Calculated properties

## Sc₂Cu₂Sb (space group P4/mbm)
r²SCAN results
plasma frequency: 3.04 eV
rms Fermi velocity: 4.61 ×10⁵ m/s
resistivity times mean free path: 25.8 ×10⁻¹⁶ Ω m²
lowest plasma frequency: 2.37 eV
highest plasma frequency: 4.07 eV
resistivity times mean free path along best axis: 13.6 ×10⁻¹⁶ Ω m²

## GaAsO₃ (space group Pcca)
r²SCAN results
volume: 13 Å³ per atom